Relaxed structures from a DFT study of Al(CH3CH(CH2)CH3)3Cl adsorbed on Al-terminated NiAl(100)

They can include metastable forms and reference structures, such as a clean host or a free molecule. Learned potentials proposed many of the starting structures, and made any amorphous part.

A slab (Al73C12ClH27Ni54), relaxed in rev-vdW-DF2 with the first 72 atoms held:
167
Lattice="12.2214 0 0 0 12.2214 0 0 0 30" pbc="T T F"
Al 2.037 0 6
Al 6.111 0 6
Al 10.184 0 6
Al 0 2.037 6
Al 4.074 2.037 6
Al 8.148 2.037 6
Al 2.037 4.074 6
Al 6.111 4.074 6
Al 10.184 4.074 6
Al 0 6.111 6
Al 4.074 6.111 6
Al 8.148 6.111 6
Al 2.037 8.148 6
Al 6.111 8.148 6
Al 10.184 8.148 6
Al 0 10.184 6
Al 4.074 10.184 6
Al 8.148 10.184 6
Ni 0 0 7.44
Ni 4.074 0 7.44
Ni 8.148 0 7.44
Ni 2.037 2.037 7.44
Ni 6.111 2.037 7.44
Ni 10.184 2.037 7.44
Ni 0 4.074 7.44
Ni 4.074 4.074 7.44
Ni 8.148 4.074 7.44
Ni 2.037 6.111 7.44
Ni 6.111 6.111 7.44
Ni 10.184 6.111 7.44
Ni 0 8.148 7.44
Ni 4.074 8.148 7.44
Ni 8.148 8.148 7.44
Ni 2.037 10.184 7.44
Ni 6.111 10.184 7.44
Ni 10.184 10.184 7.44
Al 2.037 0 8.881
Al 6.111 0 8.881
Al 10.184 0 8.881
Al 0 2.037 8.881
Al 4.074 2.037 8.881
Al 8.148 2.037 8.881
Al 2.037 4.074 8.881
Al 6.111 4.074 8.881
Al 10.184 4.074 8.881
Al 0 6.111 8.881
Al 4.074 6.111 8.881
Al 8.148 6.111 8.881
Al 2.037 8.148 8.881
Al 6.111 8.148 8.881
Al 10.184 8.148 8.881
Al 0 10.184 8.881
Al 4.074 10.184 8.881
Al 8.148 10.184 8.881
Ni 0 0 10.321
Ni 4.074 0 10.321
Ni 8.148 0 10.321
Ni 2.037 2.037 10.321
Ni 6.111 2.037 10.321
Ni 10.184 2.037 10.321
Ni 0 4.074 10.321
Ni 4.074 4.074 10.321
Ni 8.148 4.074 10.321
Ni 2.037 6.111 10.321
Ni 6.111 6.111 10.321
Ni 10.184 6.111 10.321
Ni 0 8.148 10.321
Ni 4.074 8.148 10.321
Ni 8.148 8.148 10.321
Ni 2.037 10.184 10.321
Ni 6.111 10.184 10.321
Ni 10.184 10.184 10.321
Al 6.103 0.009 11.759
Al 4.079 2.042 11.765
Al 8.144 2.049 11.764
Al 12.216 2.012 11.773
Al 2.047 4.075 11.762
Al 6.112 4.074 11.773
Al 10.186 4.086 11.777
Al 0.001 6.12 11.795
Al 4.078 6.112 11.765
Al 8.159 6.12 11.773
Al 2.026 8.146 11.789
Al 10.184 8.149 11.792
Al 6.116 8.155 11.782
Al 4.056 10.18 11.782
Al 8.158 10.178 11.79
Al 12.219 10.178 11.793
Al 2.028 12.208 11.777
Al 10.19 12.211 11.784
Ni 4.089 0.016 13.216
Ni 8.118 0.032 13.181
Ni 2.044 2.045 13.198
Ni 10.176 2.051 13.246
Ni 0.018 4.032 13.204
Ni 8.15 4.063 13.24
Ni 2.078 6.077 13.25
Ni 6.112 6.114 13.209
Ni 6.092 10.206 13.229
Ni 6.101 2.052 13.267
Ni 4.087 4.064 13.259
Ni 10.185 6.124 13.322
Ni 4.076 8.147 13.275
Ni 8.146 8.156 13.336
Ni 2.013 10.177 13.322
Ni 10.209 10.17 13.346
Ni 12.213 12.189 13.325
Ni 12.19 8.163 13.361
Al 2.078 0.04 14.598
Al 6.108 0.011 14.632
Al 10.119 0.025 14.612
Al 0.01 2.023 14.632
Al 4.062 2.035 14.635
Al 8.141 2.041 14.635
Al 2.037 4.043 14.634
Al 6.118 4.084 14.647
Al 10.211 4.069 14.627
Al 0.048 6.048 14.615
Al 4.114 6.095 14.608
Al 8.106 6.073 14.587
Al 2.042 8.103 14.607
Al 6.1 8.168 14.639
Al 4.069 10.207 14.639
Al 8.115 10.252 14.626
Al 10.149 8.133 14.665
Al 0.011 10.191 14.7
H 10.952 7.539 16.527
H 8.582 6.57 16.661
H 9.751 8.961 16.749
H 2.098 8.104 17.036
Cl 0.079 10.463 17.001
C 10.152 8.007 17.154
H 2.768 5.766 17.62
C 9.079 7.017 17.583
H 10.452 5.325 17.747
H 4.165 6.879 17.714
H 7.513 8.525 17.768
C 2.229 7.826 18.121
H 0.515 6.521 18.198
C 3.184 6.632 18.16
C 9.664 5.822 18.335
H 3.823 9.3 18.342
C 7.948 7.696 18.351
Al 11.531 8.739 18.511
H 8.883 5.078 18.555
H 7.144 6.979 18.576
C 0.843 7.465 18.679
C 2.863 9.032 18.813
H 2.214 9.919 18.782
H 3.359 6.32 19.204
H 10.107 6.14 19.294
H 8.316 8.11 19.303
H 0.967 7.206 19.749
H 11.159 10.931 19.745
H 9.692 9.975 19.752
H 3.064 8.797 19.872
C 10.781 9.909 19.939
H 11.116 7.392 21.204
H 0.914 9.038 21.245
C 11.024 9.562 21.419
H 9.475 8.018 21.509
H 0.623 10.758 21.581
C 10.539 8.151 21.761
C 0.273 9.738 21.803
H 10.438 10.267 22.041
H 10.66 7.931 22.833
H 0.431 9.552 22.877

A slab (Al73C12ClH27Ni54), relaxed in rev-vdW-DF2 with the first 72 atoms held:
167
Lattice="12.2214 0 0 0 12.2214 0 0 0 30" pbc="T T F"
Al 2.037 0 6
Al 6.111 0 6
Al 10.184 0 6
Al 0 2.037 6
Al 4.074 2.037 6
Al 8.148 2.037 6
Al 2.037 4.074 6
Al 6.111 4.074 6
Al 10.184 4.074 6
Al 0 6.111 6
Al 4.074 6.111 6
Al 8.148 6.111 6
Al 2.037 8.148 6
Al 6.111 8.148 6
Al 10.184 8.148 6
Al 0 10.184 6
Al 4.074 10.184 6
Al 8.148 10.184 6
Ni 0 0 7.44
Ni 4.074 0 7.44
Ni 8.148 0 7.44
Ni 2.037 2.037 7.44
Ni 6.111 2.037 7.44
Ni 10.184 2.037 7.44
Ni 0 4.074 7.44
Ni 4.074 4.074 7.44
Ni 8.148 4.074 7.44
Ni 2.037 6.111 7.44
Ni 6.111 6.111 7.44
Ni 10.184 6.111 7.44
Ni 0 8.148 7.44
Ni 4.074 8.148 7.44
Ni 8.148 8.148 7.44
Ni 2.037 10.184 7.44
Ni 6.111 10.184 7.44
Ni 10.184 10.184 7.44
Al 2.037 0 8.881
Al 6.111 0 8.881
Al 10.184 0 8.881
Al 0 2.037 8.881
Al 4.074 2.037 8.881
Al 8.148 2.037 8.881
Al 2.037 4.074 8.881
Al 6.111 4.074 8.881
Al 10.184 4.074 8.881
Al 0 6.111 8.881
Al 4.074 6.111 8.881
Al 8.148 6.111 8.881
Al 2.037 8.148 8.881
Al 6.111 8.148 8.881
Al 10.184 8.148 8.881
Al 0 10.184 8.881
Al 4.074 10.184 8.881
Al 8.148 10.184 8.881
Ni 0 0 10.321
Ni 4.074 0 10.321
Ni 8.148 0 10.321
Ni 2.037 2.037 10.321
Ni 6.111 2.037 10.321
Ni 10.184 2.037 10.321
Ni 0 4.074 10.321
Ni 4.074 4.074 10.321
Ni 8.148 4.074 10.321
Ni 2.037 6.111 10.321
Ni 6.111 6.111 10.321
Ni 10.184 6.111 10.321
Ni 0 8.148 10.321
Ni 4.074 8.148 10.321
Ni 8.148 8.148 10.321
Ni 2.037 10.184 10.321
Ni 6.111 10.184 10.321
Ni 10.184 10.184 10.321
Al 2.047 0.008 11.778
Al 6.109 0.014 11.788
Al 0.027 2.04 11.774
Al 4.082 2.04 11.793
Al 8.139 2.04 11.789
Al 2.048 4.069 11.785
Al 6.109 4.074 11.793
Al 10.174 4.072 11.777
Al 4.08 6.102 11.792
Al 8.14 6.106 11.774
Al 12.211 6.112 11.764
Al 6.105 8.137 11.779
Al 10.183 8.146 11.773
Al 2.032 8.155 11.762
Al 4.073 10.201 11.78
Al 8.149 10.181 11.766
Al 12.216 10.179 11.767
Al 10.185 12.212 11.762
Ni 10.233 2.018 13.211
Ni 12.207 4.078 13.247
Ni 2.004 6.139 13.185
Ni 10.198 6.11 13.241
Ni 4.059 8.172 13.245
Ni 8.148 8.165 13.227
Ni 2.023 10.169 13.227
Ni 6.112 10.174 13.235
Ni 8.176 12.189 13.229
Ni 12.206 12.211 13.207
Ni 4.075 0.026 13.316
Ni 2.075 2.048 13.321
Ni 4.086 4.045 13.349
Ni 8.137 4.082 13.312
Ni 6.105 6.115 13.334
Ni 12.208 8.151 13.259
Ni 10.184 10.169 13.261
Ni 6.099 2.06 13.374
Al 0.02 2.025 14.635
Al 8.214 1.994 14.595
Al 2.01 4.136 14.613
Al 10.188 4.051 14.63
Al 4.01 6.14 14.622
Al 12.218 6.116 14.64
Al 8.186 6.156 14.585
Al 2.024 8.148 14.633
Al 10.179 8.144 14.646
Al 6.098 8.167 14.637
Al 4.065 10.199 14.638
Al 8.148 10.171 14.643
Al 12.219 10.189 14.631
Al 1.993 12.184 14.597
Al 6.155 12.193 14.61
Al 10.203 12.215 14.634
Al 4.07 2.02 14.708
Al 6.129 4.111 14.659
H 6.776 3.321 16.505
H 5.321 4.484 16.712
H 7.699 5.689 16.666
Cl 3.768 1.965 17.001
C 6.276 4.1 17.133
H 6.84 0.804 17.362
C 7.236 5.193 17.58
H 5.699 6.737 17.722
H 8.937 3.838 17.802
H 3.373 4.81 18.015
H 7.598 10.689 18.049
H 5.046 11.237 17.969
C 6.521 6.317 18.326
C 6.8 1.133 18.428
C 8.418 4.63 18.367
Al 5.561 2.685 18.456
H 7.824 1.505 18.632
H 9.149 5.421 18.596
H 7.22 7.133 18.564
H 1.938 5.309 18.931
C 2.988 4.99 19.032
C 5.147 11.518 19.033
C 7.612 11.046 19.095
H 4.338 0.008 19.264
H 8.079 4.196 19.323
H 6.088 5.945 19.267
H 8.617 11.447 19.294
C 6.532 12.116 19.3
H 2.528 2.938 19.444
H 3.554 5.835 19.46
H 4.979 10.611 19.634
H 7.452 10.174 19.75
C 3.108 3.75 19.923
C 4.569 3.277 20.067
H 6.565 0.207 20.362
H 5.153 4.082 20.56
H 4.601 2.431 20.782
H 1.417 4.323 21.194
C 2.473 4.023 21.291
H 3.009 4.836 21.808
H 2.517 3.132 21.934

A slab (Al73C12ClH27Ni54), relaxed in rev-vdW-DF2 with the first 72 atoms held:
167
Lattice="12.2214 0 0 0 12.2214 0 0 0 30" pbc="T T F"
Al 2.037 0 6
Al 6.111 0 6
Al 10.184 0 6
Al 0 2.037 6
Al 4.074 2.037 6
Al 8.148 2.037 6
Al 2.037 4.074 6
Al 6.111 4.074 6
Al 10.184 4.074 6
Al 0 6.111 6
Al 4.074 6.111 6
Al 8.148 6.111 6
Al 2.037 8.148 6
Al 6.111 8.148 6
Al 10.184 8.148 6
Al 0 10.184 6
Al 4.074 10.184 6
Al 8.148 10.184 6
Ni 0 0 7.44
Ni 4.074 0 7.44
Ni 8.148 0 7.44
Ni 2.037 2.037 7.44
Ni 6.111 2.037 7.44
Ni 10.184 2.037 7.44
Ni 0 4.074 7.44
Ni 4.074 4.074 7.44
Ni 8.148 4.074 7.44
Ni 2.037 6.111 7.44
Ni 6.111 6.111 7.44
Ni 10.184 6.111 7.44
Ni 0 8.148 7.44
Ni 4.074 8.148 7.44
Ni 8.148 8.148 7.44
Ni 2.037 10.184 7.44
Ni 6.111 10.184 7.44
Ni 10.184 10.184 7.44
Al 2.037 0 8.881
Al 6.111 0 8.881
Al 10.184 0 8.881
Al 0 2.037 8.881
Al 4.074 2.037 8.881
Al 8.148 2.037 8.881
Al 2.037 4.074 8.881
Al 6.111 4.074 8.881
Al 10.184 4.074 8.881
Al 0 6.111 8.881
Al 4.074 6.111 8.881
Al 8.148 6.111 8.881
Al 2.037 8.148 8.881
Al 6.111 8.148 8.881
Al 10.184 8.148 8.881
Al 0 10.184 8.881
Al 4.074 10.184 8.881
Al 8.148 10.184 8.881
Ni 0 0 10.321
Ni 4.074 0 10.321
Ni 8.148 0 10.321
Ni 2.037 2.037 10.321
Ni 6.111 2.037 10.321
Ni 10.184 2.037 10.321
Ni 0 4.074 10.321
Ni 4.074 4.074 10.321
Ni 8.148 4.074 10.321
Ni 2.037 6.111 10.321
Ni 6.111 6.111 10.321
Ni 10.184 6.111 10.321
Ni 0 8.148 10.321
Ni 4.074 8.148 10.321
Ni 8.148 8.148 10.321
Ni 2.037 10.184 10.321
Ni 6.111 10.184 10.321
Ni 10.184 10.184 10.321
Al 2.036 0.004 11.771
Al 6.11 0.006 11.77
Al 10.187 0.013 11.794
Al 4.076 2.039 11.78
Al 8.156 2.044 11.793
Al 12.209 2.04 11.793
Al 2.021 4.07 11.789
Al 6.124 4.067 11.791
Al 10.182 4.059 11.802
Al 4.072 6.116 11.76
Al 8.152 6.101 11.781
Al 12.217 6.101 11.778
Al 2.042 8.149 11.765
Al 10.183 8.125 11.771
Al 6.108 8.152 11.765
Al 0.002 10.197 11.77
Al 4.074 10.187 11.774
Al 8.146 10.195 11.772
Ni 4.067 4.092 13.229
Ni 2.062 6.125 13.227
Ni 6.085 6.13 13.207
Ni 0.007 8.171 13.207
Ni 8.143 8.174 13.229
Ni 10.187 10.14 13.22
Ni 2.042 10.172 13.234
Ni 6.106 10.171 13.239
Ni 4.073 0 13.257
Ni 8.142 0 13.271
Ni 2.045 2.038 13.277
Ni 6.1 2.041 13.31
Ni 12.194 4.079 13.335
Ni 10.183 6.073 13.31
Ni 4.073 8.151 13.261
Ni 0.01 12.214 13.289
Ni 10.181 2.042 13.425
Ni 8.169 4.076 13.354
Al 0.038 2.019 14.623
Al 8.108 2.015 14.629
Al 4.065 2.065 14.635
Al 2.042 4.098 14.649
Al 6.091 4.115 14.644
Al 4.077 6.115 14.639
Al 0.045 6.163 14.594
Al 8.096 6.161 14.601
Al 10.19 8.127 14.628
Al 2.033 8.156 14.635
Al 6.11 8.153 14.637
Al 0.001 10.164 14.642
Al 4.071 10.177 14.639
Al 8.152 10.18 14.643
Al 10.185 12.146 14.615
Al 2.058 12.192 14.597
Al 6.093 12.187 14.586
Al 10.186 4.093 14.719
H 8.477 1.345 16.716
H 12.177 2.223 16.952
Cl 10.218 4.535 16.975
H 6.073 0.146 17.177
H 11.407 0.632 17.215
H 2.287 1.322 17.442
H 7.695 2.819 17.404
H 1.594 11.904 17.612
C 11.713 1.562 17.738
C 8.283 1.917 17.668
H 5.502 1.674 17.896
H 8.338 11.356 17.925
C 6.045 0.741 18.114
C 1.831 0.616 18.156
Al 10.068 2.549 18.357
C 7.468 1.011 18.607
H 5.459 0.156 18.841
C 0.564 1.207 18.783
H 2.591 0.372 18.917
C 8.201 11.913 18.869
H 0.107 4.461 19.14
H 0.858 2.134 19.309
H 11.888 11.521 19.328
H 9.201 12.077 19.302
H 7.379 1.55 19.571
H 7.638 11.267 19.56
C 12.208 0.235 19.818
H 11.334 5.74 19.868
H 9.227 4.183 20.092
C 11.974 4.872 20.099
C 9.944 3.338 20.174
H 11.336 0.663 20.336
H 0.735 12.197 20.582
H 0.631 5.241 20.65
H 9.421 2.598 20.813
C 11.198 3.834 20.916
H 11.868 2.969 21.083
H 10.186 5.284 22.186
C 10.843 4.406 22.294
H 11.742 4.722 22.847
H 10.31 3.663 22.906

A slab (Al73C12ClH27Ni54), relaxed in rev-vdW-DF2 with the first 72 atoms held:
167
Lattice="12.2214 0 0 0 12.2214 0 0 0 30" pbc="T T F"
Al 2.037 0 6
Al 6.111 0 6
Al 10.184 0 6
Al 0 2.037 6
Al 4.074 2.037 6
Al 8.148 2.037 6
Al 2.037 4.074 6
Al 6.111 4.074 6
Al 10.184 4.074 6
Al 0 6.111 6
Al 4.074 6.111 6
Al 8.148 6.111 6
Al 2.037 8.148 6
Al 6.111 8.148 6
Al 10.184 8.148 6
Al 0 10.184 6
Al 4.074 10.184 6
Al 8.148 10.184 6
Ni 0 0 7.44
Ni 4.074 0 7.44
Ni 8.148 0 7.44
Ni 2.037 2.037 7.44
Ni 6.111 2.037 7.44
Ni 10.184 2.037 7.44
Ni 0 4.074 7.44
Ni 4.074 4.074 7.44
Ni 8.148 4.074 7.44
Ni 2.037 6.111 7.44
Ni 6.111 6.111 7.44
Ni 10.184 6.111 7.44
Ni 0 8.148 7.44
Ni 4.074 8.148 7.44
Ni 8.148 8.148 7.44
Ni 2.037 10.184 7.44
Ni 6.111 10.184 7.44
Ni 10.184 10.184 7.44
Al 2.037 0 8.881
Al 6.111 0 8.881
Al 10.184 0 8.881
Al 0 2.037 8.881
Al 4.074 2.037 8.881
Al 8.148 2.037 8.881
Al 2.037 4.074 8.881
Al 6.111 4.074 8.881
Al 10.184 4.074 8.881
Al 0 6.111 8.881
Al 4.074 6.111 8.881
Al 8.148 6.111 8.881
Al 2.037 8.148 8.881
Al 6.111 8.148 8.881
Al 10.184 8.148 8.881
Al 0 10.184 8.881
Al 4.074 10.184 8.881
Al 8.148 10.184 8.881
Ni 0 0 10.321
Ni 4.074 0 10.321
Ni 8.148 0 10.321
Ni 2.037 2.037 10.321
Ni 6.111 2.037 10.321
Ni 10.184 2.037 10.321
Ni 0 4.074 10.321
Ni 4.074 4.074 10.321
Ni 8.148 4.074 10.321
Ni 2.037 6.111 10.321
Ni 6.111 6.111 10.321
Ni 10.184 6.111 10.321
Ni 0 8.148 10.321
Ni 4.074 8.148 10.321
Ni 8.148 8.148 10.321
Ni 2.037 10.184 10.321
Ni 6.111 10.184 10.321
Ni 10.184 10.184 10.321
Al 10.18 -0.001 11.765
Al 4.071 2.024 11.778
Al 8.146 2.037 11.773
Al 12.212 2.038 11.763
Al 2.041 4.097 11.774
Al 6.113 4.062 11.765
Al 10.178 4.069 11.765
Al 0.008 6.124 11.775
Al 4.069 6.12 11.785
Al 8.153 6.102 11.76
Al 2.04 8.154 11.79
Al 6.102 8.152 11.789
Al 10.203 8.152 11.781
Al 0.011 10.188 11.789
Al 4.075 10.183 11.791
Al 8.143 10.177 11.781
Al 2.037 12.214 11.796
Al 6.1 12.213 11.773
Ni 12.182 0.036 13.247
Ni 6.107 2.046 13.238
Ni 2.019 2.079 13.213
Ni 4.08 4.057 13.245
Ni 12.214 4.069 13.201
Ni 6.139 6.076 13.19
Ni 10.167 6.096 13.215
Ni 8.172 8.127 13.228
Ni 8.148 12.218 13.212
Ni 10.17 2.047 13.258
Ni 8.155 4.06 13.268
Ni 2.042 6.141 13.318
Ni 0.023 8.159 13.315
Ni 4.055 8.159 13.345
Ni 6.116 10.177 13.33
Ni 10.181 10.185 13.272
Ni 4.073 12.207 13.322
Ni 2.069 10.172 13.357
Al 6.152 0.036 14.587
Al 10.148 0.015 14.613
Al 1.99 0.058 14.617
Al 4.049 2.04 14.631
Al 8.14 2.027 14.647
Al 12.218 2.069 14.634
Al 2.027 4.091 14.636
Al 6.115 4.066 14.639
Al 10.194 4.077 14.634
Al 4.132 6.082 14.614
Al 8.152 6.101 14.634
Al 12.179 6.074 14.597
Al 6.148 8.081 14.62
Al 10.193 8.127 14.641
Al 8.16 10.164 14.639
Al 12.214 10.233 14.608
Al 2.028 8.143 14.685
Al 4.115 10.195 14.66
H 3.336 10.755 16.519
H 4.551 9.344 16.743
H 5.681 11.758 16.662
Cl 1.894 7.908 16.985
H 12.111 10.18 17.129
C 4.138 10.291 17.149
H 11.465 0.321 17.645
C 5.196 11.296 17.582
H 3.801 0.747 17.765
H 6.796 9.821 17.75
H 10.085 11.426 17.86
H 4.576 7.101 17.996
H 1.544 11.813 18.107
C 12.048 10.509 18.202
C 11.084 11.698 18.244
C 4.597 0.254 18.346
C 6.344 10.635 18.341
Al 2.736 9.583 18.492
H 5.369 1.006 18.572
H 10.479 9.046 18.624
H 7.132 11.369 18.57
C 1.242 10.898 18.657
H 12.122 8.445 18.945
H 2.34 6.206 19.041
C 5.027 7.004 19
C 11.476 9.334 18.996
H 5.478 6.001 19.057
H 5.842 7.741 19.076
H 5.988 10.205 19.291
H 4.159 12.142 19.302
H 10.962 12.055 19.28
H 1.185 11.21 19.72
C 2.881 6.139 19.998
H 3.308 5.126 20.066
C 3.977 7.204 20.098
C 3.389 8.632 20.109
H 11.371 9.613 20.058
H 4.155 9.325 20.516
H 2.145 6.251 20.809
H 2.566 8.671 20.848
H 4.49 7.04 21.066
